Computed values

[DFT (r2SCAN)] RbLiCrO4 (P31c): largest Pockels coefficient = 2.63 pm/V, largest n3r = 11.7 pm/V, largest n3r over the permittivity along the field = 2.05 pm/V
[r²SCAN and r²SCAN+rVV10] Ba2 S6 Se1 (No. 2): highest polar longitudinal frequency = 478 cm-1
[r²SCAN + spin-orbit coupling] Be1 Cd4 Te5 (No. 82): undoped carriers of each sign (900 K) = 3.9e+15 per cm³
[r²SCAN + spin-orbit coupling] Ba1 S1 Se2 (No. 113), holes (remark: The undoped crystal's own electrons and holes change the coefficient by 10 μV/K or more up to 10¹⁸ per cm³ at 900 K, and the second set's often at heavier doping and lower temperature too. Those values hang on the gap, and on giving electrons and holes the same relaxation time. r2SCAN usually makes a gap too narrow. HSE06 gives these bands a gap of 1.86 eV): highest power factor over relaxation time (300 K) = 21 ×10¹⁰ W/(m K² s), highest power factor over relaxation time (600 K) = 46 ×10¹⁰ W/(m K² s), highest power factor over relaxation time (900 K) = 56 ×10¹⁰ W/(m K² s)
[HSE06 + spin-orbit coupling] Mo1 O6 Rh2 (No. 136): undoped conductivity over relaxation time (600 K) = 0.024 ×10¹⁸ per Ω m s, undoped conductivity over relaxation time (900 K) = 0.31 ×10¹⁸ per Ω m s
[HSE06 + spin-orbit coupling] Cu2 Hg1 Se1 Sn1 Te3 (No. 8): undoped conductivity over relaxation time (third, 300 K) = 0.033 ×10¹⁸ per Ω m s, undoped conductivity over relaxation time (third, 600 K) = 0.46 ×10¹⁸ per Ω m s, undoped conductivity over relaxation time (third, 900 K) = 1.5 ×10¹⁸ per Ω m s
[r²SCAN + spin-orbit coupling] As3 Cd4 Rb1 (No. 166), holes (remark: The undoped crystal's own electrons and holes change the coefficient by 10 μV/K or more up to 10¹⁹ per cm³ at 300 K, up to 10²⁰ at 600 K and up to 10²⁰ at 900 K, and the second set's often at heavier doping and lower temperature too. Those values, of which some even have their sign reversed, hang on the gap, and on giving electrons and holes the same relaxation time. r2SCAN usually makes a gap too narrow): Seebeck coefficient at 600 K (doping 1e+18 per cm³) = -78 μV/K, Seebeck coefficient at 600 K (doping 1e+19 per cm³) = -56 μV/K, Seebeck coefficient at 600 K (doping 1e+20 per cm³) = 112 μV/K, Seebeck coefficient at 600 K (doping 1e+21 per cm³) = 62 μV/K
[DFT (r2SCAN)] Be1 S5 Zn4 (No. 119): static dielectric constant = 8.4